crystal & space group & functional & remark & formation enthalpy [eV per atom] \\
\hline
Ba5Sb2OSe & P4/mmm, No. 123 & WC & doubtful: it includes the strain energy of another functional's geometry & -1.61 \\
Cs2PdF3I & Amm2 & r2SCAN & - & -2.13 \\
VB4 & Immm, No. 71 & r2SCAN & - & -0.32 \\
Cr3Fe5 & Cmmm & LDA & doubtful & 0.00 \\
CuInOTe & P4/nmm & HSE06 & doubtful: it includes the strain energy of another functional's geometry & -0.64 \\
Sc2RuRhCo4C2 & I4/mmm, No. 139 & PBEsol & - & -0.37 \\
ZrTi3V8N4 & I4mm, No. 107 & BEEF-vdW & doubtful: it includes the strain energy of another functional's geometry & -0.82 \\
ordered Ba0.5Sr0.5In & R3m, No. 160 & MACE-MPA-0 (machine-learned potential) & - & -0.34 \\